First-principles data

With optB86b-vdW, we obtain for a vertical heterostructure of one PtSe2 monolayer on one polar α-In2Se3-type Ga2Se3 monolayer (1×1 on 1×1 supercell, polar layer strained to match, polarization pointing away from PtSe2, which sits on the sixfold-coordinated side) (remark: not checked against measurements) a theoretical band gap of 0.62 eV. With HSE06 on r2SCAN+rVV10 geometries, we obtain for wurtzite AlN alloyed with Mg and Si at 12.5% and 12.5% of the cation sites, respectively (zero stress, single Al36Mg6Si6N48 SQS, homogeneous polarization switching via the nonpolar h-BN-like phase) a theoretical band gap (at the transition state) of 4.28 eV. Calculations on t-phase (P42/nmc) Hf0.5Zr0.5O2 with an uncompensated O-vacancy concentration of 3.12% of O sites (film constrained in plane to the (111) net of the polar phase, biaxially strained by +2%, own lowest-energy orientation, alloy modeled by one Hf16Zr16O62 SQS) with r²SCAN (remark: not checked against measurements; the tetragonal cell is distorted, and is tetragonal only on average) yield a theoretical band gap (counting any defect levels) of 1.31 eV. With HSE06 on r2SCAN+rVV10 geometries, we obtain for single-layer α-In2Se3 (with +1% biaxial strain applied, after relaxing an initially polar structure, 4-fold metal sites below 6-fold metal sites) (remark: not checked against measurements) a theoretical band gap of 1.52 eV. Calculations on layered hexagonal (held flat) GaN with Sc on 16.7% of the cation sites (clamped to the wurtzite phase's (0001) plane at -3% biaxial strain, one quasi-random Ga40Sc8N48 cell) with HSE06 on r2SCAN+rVV10 geometries (remark: this method missed its lab check) yield a theoretical band gap (counting any defect levels) of 2.72 eV. With HSE, we obtain for lanthanum and fluorine co-doped monoclinic ZrO2 (P21/c) with cation-site and anion-site dopant fractions of 6.25% and 3.12% respectively (zero stress, one Zr30La2O62F2 special quasirandom structure (SQS)) (remark: not checked against measurements) a theoretical band gap (counting any defect levels) of 5.34 eV. Calculations on monoclinic (P21/c) Hf0.5Zr0.5O2 with Y on 12.5% of the cation sites and compensating vacancies on 3.12% of the O sites (stress-free, one quasi-random Hf14Zr14Y4O62 cell) with r²SCAN (remark: not checked against measurements) yield a theoretical band gap (counting any defect levels) of 4.10 eV. Calculations on wurtzite AlN alloyed with Mg and Ta at 16.7% and 8.33% of the cation sites, respectively ((0001) epitaxial film, biaxial strain of 0%, alloy modelled by one Al36Mg8Ta4N48 SQS, spatially uniform P reversal passing through hexagonal BN-like layers) with HSE06 on r2SCAN+rVV10 geometries yield a theoretical band gap (at the transition state) of 1.48 eV. With HSE06 on r2SCAN+rVV10 geometries, we obtain for a zb-GaN supercell whose cation sublattice is 4.17% zinc and whose anion sublattice is 4.17% oxygen (zero stress, one Ga46Zn2N46O2 special quasirandom structure (SQS)) (remark: this method missed its lab check) a theoretical band gap (counting any defect levels) of 2.89 eV. Calculations on the P21/c monoclinic phase of Hf0.5Zr0.5O2 with In dopants on 3.12% of cation sites and Ta co-dopants on 3.12% (zero stress, one Hf15Zr15InTaO64 special quasirandom structure (SQS)) with HSE (remark: not checked against measurements) yield a theoretical band gap (counting any defect levels) of 5.22 eV. Calculations on polar orthorhombic ZrO2 (space group 29) with cation-site Sc at 6.25% and compensating O vacancies on 1.56% of the O sublattice (ε = 0% (biaxial), (111) film, Zr30Sc2O63 SQS supercell, uniform P reversal, oxygen moving across the cation planes via a Pbcm structure) with HSE06 on r2SCAN+rVV10 geometries yield a theoretical band gap (at the transition state) of 4.77 eV. Calculations on zinc-blende-type Al0.67Sc0.33N alloyed with Mg and Ti at cation fractions of 8.33% and 8.33%, respectively (zero stress, one Al24Sc16Ti4Mg4N48 special quasirandom structure (SQS)) with GGA-PBEsol (remark: the same calculation in HSE06 missed its lab check) yield a theoretical band gap (counting any defect levels) of 2.04 eV. Calculations on rutile TiO2 with 2 Al for Ti and 1 O vacancy in 16 formula units (lowest arrangement found, (110) film clamped to the lattice of MoO2, space group C2) with HSE06 on r2SCAN+rVV10 geometries (remark: not checked against measurements; the rutile cell can't hold a distortion that may lower it; for one orientation of the dopants) yield a theoretical band gap of 3.62 eV. Calculations on HfO2 (Pbcn, SG 60) (+1% biaxial strain relative to the polar phase's (001) plane, lowest-energy orientation for this phase) with HSE06 on r2SCAN+rVV10 geometries (remark: not checked against measurements) yield a theoretical band gap of 6.28 eV. Calculations on rutile TiO2 with 1 Sc for Ti and 1 interstitial H in 8 formula units (lowest arrangement found, stress-free, space group P1) with LDA (remark: not checked against measurements) yield a theoretical band gap of 2.14 eV. Calculations on wurtzite AlN with Sc on 25% of the cation sites (stress-free, one quasi-random Al36Sc12N48 cell) with GGA-PBEsol (remark: the same calculation in HSE06 missed its lab check) yield a theoretical band gap (counting any defect levels) of 3.43 eV.